Relaxed structures from a DFT study of these cases:
- rutile TiO2 with 1 Zn for Ti and 2 interstitial H in 16 formula units; lowest arrangement found, stress-free
- anatase TiO2 with 1 Zn for Ti and 2 interstitial H in 16 formula units; lowest arrangement found, stress-free

They can include metastable forms, forms that only their symmetry keeps from distorting, and reference structures, such as a clean host or a free molecule. Many lattices were held, and may come from another functional. Learned potentials proposed many of the starting structures, and made any amorphous part.

A crystal, started in the rutile structure (2 H, 32 O, 15 Ti and 1 Zn atoms), loosely relaxed in PBEsol with the lattice free:
50
Lattice="4.6755 4.5471 5.9087 4.6758 4.5424 -5.9053 -4.6813 4.5482 -5.905" pbc="T T T"
Ti 0.023 9.078 -11.761
O 0.782 8.211 -10.327
O 1.498 10.393 -8.867
Ti -2.336 6.708 -7.409
O 0.85 8.166 -7.403
Ti 2.334 11.296 -7.354
Ti 2.318 6.657 -7.313
Ti 0.033 8.966 -5.979
O -3.219 5.901 -5.902
O 1.451 5.881 -5.886
O 3.183 7.743 -5.899
O 1.489 10.418 -5.902
O 0.794 3.523 -4.426
O -0.873 5.482 -4.433
O 3.782 5.5 -4.438
Ti -2.29 6.804 -4.43
Ti 2.377 6.921 -4.417
O 0.845 8.167 -4.425
O 5.556 8.152 -4.436
O 3.821 10.018 -4.434
Ti 2.456 11.3 -4.444
O 3.187 3.211 -2.953
Ti 0.162 4.568 -2.963
Ti 4.576 4.564 -2.987
O 1.471 5.891 -2.969
O 3.199 7.75 -2.955
O 1.49 10.416 -2.962
O -1.57 3.384 -2.886
H -2.197 4.151 -2.903
Ti 0.007 9.007 -2.886
Ti 4.784 9.05 -2.948
O 6.085 10.38 -2.837
O 0.846 3.576 -1.503
O -0.882 5.488 -1.491
O 3.812 5.478 -1.464
O 5.543 8.126 -1.468
O 0.862 8.181 -1.467
O 3.779 10.022 -1.472
Ti 2.39 6.794 -1.417
O 1.405 5.829 -0.133
O 3.211 7.797 -0.089
O 3.217 3.222 0.011
Ti 0.04 4.545 -0.042
O 7.881 7.752 -0.006
Ti 4.595 9.032 0.007
O 3.93 5.644 1.483
H 4.497 6.465 1.46
Zn 2.178 6.761 1.476
O 3.215 3.236 2.928
O 3.808 5.498 4.401

A crystal, started in the rutile structure (2 H, 32 O, 15 Ti and 1 Zn atoms), loosely relaxed in PBEsol with the lattice free:
50
Lattice="4.6689 4.5444 5.9056 4.6795 4.5403 -5.9106 -4.6804 4.552 -5.9024" pbc="T T T"
O 0.805 8.181 -10.318
O 1.508 10.376 -8.869
Ti -2.218 6.742 -7.371
O 0.82 8.174 -7.394
Ti 2.403 11.333 -7.385
Ti 2.099 6.789 -7.313
O -3.195 5.876 -5.901
O 1.454 5.872 -5.877
O 3.165 7.748 -5.903
O 1.47 10.429 -5.908
Ti 4.709 13.524 -5.833
O 0.86 3.577 -4.422
O -0.869 5.466 -4.429
O 3.803 5.483 -4.44
Ti -2.322 6.743 -4.449
Ti 2.441 6.878 -4.443
O 5.554 8.133 -4.438
O 0.869 8.152 -4.447
O 3.814 10.012 -4.439
Ti 2.35 11.248 -4.419
Ti 0.018 9.003 -3.057
O 3.192 3.202 -2.958
H -2.188 4.188 -2.968
Ti 0.168 4.554 -2.965
Ti 4.574 4.555 -2.96
O 1.468 5.889 -2.954
O 3.199 7.745 -2.953
Ti 4.789 9.029 -2.961
O 1.495 10.403 -2.963
O -1.578 3.407 -2.893
O 6.115 10.356 -2.852
H -0.172 1.957 -1.489
O 0.783 3.498 -1.501
O -0.874 5.495 -1.474
O 3.792 5.49 -1.484
O 5.543 8.115 -1.473
O 0.839 8.177 -1.468
O 3.804 10.011 -1.477
Ti 2.286 6.863 -1.444
O 1.42 5.811 -0.125
O 3.217 7.771 -0.085
O 3.207 3.195 -0.009
Ti 0.036 4.576 -0.017
Ti 4.61 4.617 -0.007
O 7.883 7.764 -0.02
Ti 4.61 8.972 0.015
O 3.855 5.436 1.479
Zn 2.315 6.744 1.487
O 3.214 3.217 2.965
O 3.892 5.701 4.389

A crystal, started in the rutile structure (2 H, 32 O, 15 Ti and 1 Zn atoms), loosely relaxed in PBEsol with the lattice free:
50
Lattice="4.5436 4.6833 5.909 4.5448 4.6796 -5.907 -4.5473 4.6833 -5.9061" pbc="T T T"
O 1.027 8.577 -10.309
O -1.276 7.935 -8.75
Ti 2.23 11.605 -7.472
Ti -2.181 6.978 -7.39
Ti 2.244 7.101 -7.413
O 0.96 8.507 -7.36
O 1.309 6.166 -5.862
O -1.299 7.912 -5.895
O 3.203 7.883 -5.883
Ti 4.458 9.316 -5.887
H 4.223 11.903 -5.905
O 3.441 12.518 -5.94
O 0.924 3.879 -4.41
H -1.907 4.873 -4.399
O -1.099 5.463 -4.409
O 3.605 5.555 -4.413
Ti 2.168 7.065 -4.404
O 0.951 8.527 -4.406
O 5.491 8.525 -4.414
O 3.638 10.185 -4.411
Ti 4.487 4.629 -2.955
O 5.898 6.188 -2.962
Ti 4.476 9.402 -2.973
O -1.328 3.205 -2.925
Ti 0.137 4.623 -2.873
O 1.315 6.164 -2.949
O -1.314 7.9 -2.943
O 3.211 7.898 -2.939
Ti 0.079 9.438 -2.893
O 5.884 10.846 -2.934
O -0.916 5.534 -1.456
O 3.61 5.58 -1.463
O 0.977 8.525 -1.46
O 3.645 10.222 -1.456
O 0.956 3.819 -1.436
Ti 2.294 7.113 -1.433
O 5.533 8.493 -1.448
O 5.875 6.149 -0.077
Ti 0.028 0.213 0.035
O 1.371 1.528 0.026
Ti 4.59 4.827 -0.006
O 1.281 6.223 0.026
O 3.225 7.888 0.023
Ti 4.697 9.294 -0.028
Ti 2.326 2.574 1.471
O 3.62 5.575 1.493
Ti 2.262 6.968 1.487
Zn 6.8 7.038 1.495
O 5.855 6.141 3.088
O 3.598 5.559 4.473

A crystal, started in the rutile structure (Ti15ZnH2O32), loosely relaxed in PBEsol with the lattice free:
{"group": "Cm", "cell": {"a": 11.805, "b": 13.113, "c": 8.782, "beta": 132.1}, "sites": [["H", "4b", 0.4084, 0.1083, 0.3145], ["O", "2a", 0.0249, 0, 0.8001], ["O", "2a", 0.029, 0.5, 0.792], ["O", "2a", 0.2203, 0.5, 0.1908], ["O", "2a", 0.2225, 0, 0.1906], ["O", "2a", 0.2756, 0, 0.7978], ["O", "2a", 0.2823, 0.5, 0.8116], ["O", "2a", 0.4667, 0, 0.1827], ["O", "2a", 0.474, 0.5, 0.1954], ["O", "4b", 0.0001, 0.3478, 0.998], ["O", "4b", 0.0019, 0.1531, 0.0002], ["O", "4b", 0.0296, 0.249, 0.3057], ["O", "4b", 0.2233, 0.2507, 0.696], ["O", "4b", 0.2477, 0.0969, 0.4971], ["O", "4b", 0.2523, 0.3475, 0.0009], ["O", "4b", 0.2549, 0.1521, 0.0065], ["O", "4b", 0.2593, 0.3973, 0.4998], ["O", "4b", 0.2782, 0.2516, 0.3041], ["O", "4b", 0.476, 0.2477, 0.6968], ["O", "4b", 0.4789, 0.1038, 0.466], ["O", "4b", 0.4998, 0.4035, 0.4984], ["Ti", "2a", 0.0004, 0.5, 0.0105], ["Ti", "2a", 0.005, 0, 0.0028], ["Ti", "2a", 0.1185, 0, 0.4894], ["Ti", "2a", 0.2386, 0, 0.9768], ["Ti", "2a", 0.2478, 0.5, 0.986], ["Ti", "2a", 0.361, 0.5, 0.4844], ["Ti", "2a", 0.3665, 0, 0.5069], ["Ti", "4b", 0.0104, 0.2399, 0.5198], ["Ti", "4b", 0.1287, 0.2522, 0.0105], ["Ti", "4b", 0.2491, 0.2561, 0.4971], ["Ti", "4b", 0.3794, 0.2517, 0.0097], ["Zn", "2a", 0.1314, 0.5, 0.5076]]}

A crystal, started in the rutile structure (2 H, 32 O, 15 Ti and 1 Zn atoms), relaxed in PBEsol with the lattice free:
50
Lattice="4.7133 4.5712 5.8926 4.7053 4.5824 -5.895 -4.6635 4.5327 -5.9012" pbc="T T T"
O 0.848 8.207 -10.328
Ti 0.087 9.043 -8.903
O 1.522 10.456 -8.857
O 0.914 8.15 -7.414
Ti 2.411 11.349 -7.429
Ti 2.424 6.991 -7.341
Ti 0.198 4.588 -5.925
O -3.132 5.83 -5.908
O 1.523 5.922 -5.897
O 3.252 7.786 -5.888
O 1.535 10.449 -5.897
O 0.877 3.619 -4.435
O -0.836 5.498 -4.426
O 3.823 5.521 -4.425
Ti 2.375 6.843 -4.429
O 0.926 8.164 -4.429
O 5.586 8.189 -4.431
O 3.872 10.067 -4.421
O 3.215 3.237 -2.955
Ti -0.096 4.528 -2.978
O 1.497 5.9 -2.966
O 3.227 7.764 -2.958
O 1.548 10.452 -2.958
O -1.424 3.243 -2.876
Ti 0.152 9.111 -2.943
Ti 4.552 9.098 -2.933
H 6.925 9.493 -2.902
O 6.294 10.263 -2.869
Ti 2.352 2.357 -1.484
O 0.897 3.612 -1.479
O -0.852 5.492 -1.482
Ti 2.326 6.697 -1.516
O 0.901 8.165 -1.472
O 5.562 8.161 -1.464
O 3.902 10.094 -1.499
O 3.837 5.537 -1.439
O 1.469 5.86 -0.085
O 3.17 7.994 -0.094
H 2.538 8.764 -0.064
O 3.228 3.228 -0.001
Ti 0.139 4.579 0.014
Ti 4.658 4.638 0.046
O 7.916 7.806 -0.003
Ti 9.31 9.146 -0.021
Ti 2.344 2.276 1.442
Ti 7.053 6.851 1.44
O 3.901 5.477 1.474
Zn 2.379 6.838 1.466
O 3.177 3.273 2.954
O 3.858 5.51 4.406

A crystal, started in the rutile structure (Ti15ZnH2O32), relaxed in r2SCAN+rVV10 with the lattice free:
{"group": "P-1", "cell": {"a": 8.77, "b": 8.789, "c": 8.827, "alpha": 117.82, "beta": 115.81, "gamma": 95.32}, "sites": [["H", "2i", 0.1476, 0.8374, 0.726], ["O", "2i", 0.0348, 0.5243, 0.2965], ["O", "2i", 0.0371, 0.0186, 0.8046], ["O", "2i", 0.0911, 0.8954, 0.4884], ["O", "2i", 0.0937, 0.3962, 0.9901], ["O", "2i", 0.158, 0.8536, 0.0115], ["O", "2i", 0.1629, 0.3493, 0.5129], ["O", "2i", 0.2174, 0.7568, 0.7096], ["O", "2i", 0.2176, 0.2276, 0.1957], ["O", "2i", 0.2828, 0.7727, 0.3031], ["O", "2i", 0.2844, 0.2719, 0.8063], ["O", "2i", 0.3431, 0.6475, 0.9886], ["O", "2i", 0.3447, 0.1456, 0.4905], ["O", "2i", 0.4032, 0.6027, 0.5124], ["O", "2i", 0.4114, 0.1073, 0.0166], ["O", "2i", 0.4652, 0.9761, 0.6908], ["O", "2i", 0.4669, 0.4793, 0.1952], ["Ti", "1a", 0, 0, 0], ["Ti", "1e", 0.5, 0.5, 0], ["Ti", "1f", 0.5, 0, 0.5], ["Ti", "2i", 0.1153, 0.6242, 0.9855], ["Ti", "2i", 0.1345, 0.1238, 0.5105], ["Ti", "2i", 0.2463, 0.7365, 0.4775], ["Ti", "2i", 0.2475, 0.2545, 0.0053], ["Ti", "2i", 0.3659, 0.3782, 0.5024], ["Ti", "2i", 0.3964, 0.881, 0.0233], ["Zn", "1g", 0, 0.5, 0.5]]}

A crystal, started in the rutile structure (Ti15ZnH2O32), relaxed in LDA with the lattice free:
{"group": "P-1", "cell": {"a": 8.682, "b": 8.704, "c": 8.74, "alpha": 118.02, "beta": 115.46, "gamma": 95.43}, "sites": [["H", "2i", 0.1432, 0.8456, 0.7311], ["O", "2i", 0.0362, 0.5222, 0.2966], ["O", "2i", 0.0403, 0.0141, 0.8032], ["O", "2i", 0.0898, 0.8938, 0.485], ["O", "2i", 0.0931, 0.3948, 0.9872], ["O", "2i", 0.1593, 0.8561, 0.0153], ["O", "2i", 0.1635, 0.3517, 0.5164], ["O", "2i", 0.2144, 0.7612, 0.7111], ["O", "2i", 0.2159, 0.2293, 0.1962], ["O", "2i", 0.2835, 0.7716, 0.3027], ["O", "2i", 0.2856, 0.2704, 0.8063], ["O", "2i", 0.3414, 0.6455, 0.9858], ["O", "2i", 0.3435, 0.1448, 0.4878], ["O", "2i", 0.4053, 0.6048, 0.5153], ["O", "2i", 0.4133, 0.1098, 0.021], ["O", "2i", 0.4642, 0.9776, 0.6916], ["O", "2i", 0.4661, 0.4805, 0.1958], ["Ti", "1a", 0, 0, 0], ["Ti", "1e", 0.5, 0.5, 0], ["Ti", "1f", 0.5, 0, 0.5], ["Ti", "2i", 0.1154, 0.624, 0.9863], ["Ti", "2i", 0.134, 0.1253, 0.5106], ["Ti", "2i", 0.2464, 0.7383, 0.4799], ["Ti", "2i", 0.2492, 0.255, 0.006], ["Ti", "2i", 0.3661, 0.3779, 0.5012], ["Ti", "2i", 0.3942, 0.8799, 0.0209], ["Zn", "1g", 0, 0.5, 0.5]]}
